Simulation summary

Task: estimate the transition-state theory on optB88-vdW//r2SCAN+rVV10 result for the reaction C4H4N* + H2 → pyrrole + H* at a full inhibitor layer of pyrrole (bound by pyrrole → C4H4N* + ½ H2; 3.9 per nm²) on bare TiN(100) slab (surface cell area 1.78 nm², p = 10 Pa) (remark: r2SCAN+rVV10 missed its lab check on layers' densities and losses; a lower path may exist; includes a rearrangement of the surface).
Answer: activation energy for reaction out of the adsorbed state from the Arrhenius equation at 250 °C 0.90 eV and log10(k/s⁻¹) from the adsorbed state at 250 °C 3.8

Q: What does transition-state theory on ωB97M-V//r2SCAN+rVV10 give for the reaction MoOCl4 → MoOCl3* + Cl* on amorphous SiO2 surface with 4.1 F atoms per nm² (surface cell area 1.45 nm², p = 10 Pa) (remark: r2SCAN+rVV10 missed its lab check on sticking probabilities; one patch of a glass that a learned potential made; the slab has a lower form; with estimated vibrations)?
A: The log10 of the site-normalised net rate (s⁻¹) at 150 °C, parallel reactions not considered is -24.7, the log10 of the site-normalised net rate (s⁻¹) at 250 °C, parallel reactions not considered is -20.2, the log10 of the site-normalised net rate (s⁻¹) at 350 °C, parallel reactions not considered is -17.1 and the log10 of the site-normalised net rate (s⁻¹) at 450 °C, parallel reactions not considered is -14.8.

Task: estimate the transition-state theory on ωB97M-V//r2SCAN+rVV10 result for the reaction O-H* + ZrCp(NMe2)3 → O-Zr(C5H5)(NMe2)2* + HNMe2 (ZrCp(NMe2)3 = (cyclopentadienyl)tris(dimethylamido)zirconium) at a full inhibitor layer of (dimethylamino)trimethylsilane (bound by SiMe3(NMe2) + H* → SiC3H9* + C2H7N; 2.5 per nm²), less one molecule per cell, on amorphous HfO2 with 6.7 OH/nm² (surface cell area 1.19 nm², p = 10 Pa) (remark: not checked against measurements; a higher saddle may lie on the way; an unconfirmed saddle; one patch of a glass that a learned potential made; the separated products may be too high; with estimated vibrations).
Answer: log10 of the site-normalised net rate (s⁻¹) at 150 °C, parallel reactions not considered 1.7, log10 of the site-normalised net rate (s⁻¹) at 250 °C, parallel reactions not considered 0.3 and log10 of the site-normalised net rate (s⁻¹) at 350 °C, parallel reactions not considered -0.7

Q: What does r2SCAN+rVV10 give for Mo(CO)6 adsorbed on a full inhibitor layer of trimethoxy(phenyl)silane (bound by SiPh(OMe)3 → SiC9H13O3* + ½ H2; 1.3 per nm²) on clean (110) facet of W (supercell area of 1.48 nm²)?
A: The shortest adsorbate–surface O–W distance (O of the adsorbate, W of the surface) is 2.21 Å, the precursor Mo height above the top non-hydrogen atom of the undisturbed layer is 0.1 Å and the Bader net charge of the adsorbate is -0.33 e.

Task: estimate the r2SCAN+rVV10 result for the reaction CoCp2 → C10H9Co* + H* (by C-H scission; CoCp2 = bis(cyclopentadienyl)cobalt) at a full inhibitor layer of acetylacetone (enol) (bound by Hacac → C5H7O2* + ½ H2; 2.5 per nm²) on clean (0001) facet of Ru (supercell area of 1.57 nm²) (remark: an unconfirmed saddle; the inhibitors move aside, over an unknown barrier).
Answer: reacting C-H distance at the transition state 1.48 Å, reacting H-Ru distance at the transition state 3.15 Å and reacting C-Ru distance at the transition state 2.07 Å

Task: estimate the rev-vdW-DF2//r2SCAN+rVV10 result for the reaction [C6H5O]* + HfCl4 → Cl* + [C6H5O]HfCl3 at a full inhibitor layer of phenol (bound by phenol → C6H5O* + ½ H2; 4.7 per nm²) on clean (111) facet of Cu (supercell area of 1.48 nm²) (remark: not checked against measurements; a lower path may exist; from a constrained structure, not a true saddle; the top may be a constrained point on the way into the layer).
Answer: ΔE‡ relative to the separated reactants 0.77 eV